1. rock-salt CaO [Fm-3m]: AFQMC on cohesion (against r²SCAN) correction by AFQMC to the cohesive energy -0.16 eV per atom
2. K2ZnSi [#63]: AFQMC on cohesion (against r²SCAN) correction by AFQMC to the cohesive energy -0.07 eV per atom
3. ordered Mg0.75Zn0.25O [#221]: AFQMC on cohesion (against r²SCAN) correction by AFQMC to the cohesive energy -0.05 eV per atom
4. Sc2O3 [R-3c]: AFQMC on cohesion (against r²SCAN) correction by AFQMC to the cohesive energy -0.06 eV per atom
5. SrAg2O2 [#141]: AFQMC on cohesion (against r²SCAN) correction by AFQMC to the cohesive energy -0.08 eV per atom
6. AlGeSe [#166]: AFQMC on cohesion (against r²SCAN+rVV10) correction by AFQMC to the cohesive energy -0.04 eV per atom
7. AgCuAl2O4 [#187]: AFQMC on cohesion (against r²SCAN) correction by AFQMC to the cohesive energy -0.08 eV per atom
8. wulfenite (lead molybdate) [#88]: AFQMC on cohesion (against r²SCAN) correction by AFQMC to the cohesive energy 0.07 eV per atom
9. BaPoO3 [Imma]: AFQMC on cohesion (against r²SCAN) correction by AFQMC to the cohesive energy -0.03 eV per atom
10. Sc2O2Se [P-3m1]: AFQMC on cohesion (against r²SCAN+rVV10) correction by AFQMC to the cohesive energy -0.24 eV per atom
11. BeB2O4 [Pc]: AFQMC on cohesion (against r²SCAN) correction by AFQMC to the cohesive energy -0.07 eV per atom
12. HgZnO2 [R-3m]: AFQMC on cohesion (against r²SCAN) correction by AFQMC to the cohesive energy -0.04 eV per atom
13. CsInO2 [#122]: AFQMC on cohesion (against r²SCAN) correction by AFQMC to the cohesive energy 0.05 eV per atom
14. gallium arsenide: AFQMC on cohesion (against r²SCAN) correction by AFQMC to the cohesive energy 0.08 eV per atom
15. BaAgAs [#194]: AFQMC on cohesion (against r²SCAN+rVV10) correction by AFQMC to the cohesive energy -0.36 eV per atom
16. ordered PbZr0.5Ti0.5O3 [#107]: AFQMC on cohesion (against r²SCAN) correction by AFQMC to the cohesive energy 0.09 eV per atom